Simulation summary

* HfZrO<sub>4</sub> in Pc, monoclinic, F–Mg complex (FO–MgHf), polar orthorhombic phase, Hf and Zr in alternate (001) planes, charge 0, spin 1/2, on the O site with 1 Hf and 2 Zr at a mean 2.11 Å, about C1 symmetry, nucleus: O with 1 Mg at 2.10 Å, 1 Hf at 2.26 Å and 1 Zr at 2.27 Å, with the most spin: r2SCAN on HSE06 geometries (remark: this charge is never the stable one) ¹⁷O quadrupolar coupling constant C<sub>Q</sub> -13.0 MHz, net spin within the atom's Voronoi cell 0.768 electrons